Calculated properties

formula & space group & case & functional & remark & result & experiment \\
\hline
corundum V2O3 & R-3c & +0.75% biaxial strain in the (0001) plane & PBEsol & - & cell length a 4.816 angstrom; c lattice constant 14.14 angstrom; crystal density 5.256 g/cm3; ⟨d$_{NN}$⟩ 1.953 angstrom; shortest O nearest-neighbour distance 1.953 angstrom; longest O–X distance (X = first-shell neighbor) 2.019 angstrom & unstrained V2O3 (corundum, R-3c): a = 4.951 Å, density 4.87 g/cm³ (given as specific gravity) \\
CuNi2O4 & Fd-3m & - & PBEsol & - & cell length a 8.081 angstrom; crystal density 6.165 g/cm3; ⟨d$_{NN}$⟩ 1.921 angstrom; shortest O nearest-neighbour distance 1.919 angstrom; longest O–X distance (X = first-shell neighbor) 1.936 angstrom & - \\
SiTeI$_2$ & C2/m, #12 & - & rev-vdW-DF2 & doubtful & cell length a 15.59 angstrom; c lattice constant 10.53 angstrom & - \\
InGaN2 & P3m1 & - & PBEsol & - & cell length a 3.354 angstrom; c lattice constant 5.501 angstrom; crystal density 6.586 g/cm3; ⟨d$_{NN}$⟩ 1.993 angstrom & - \\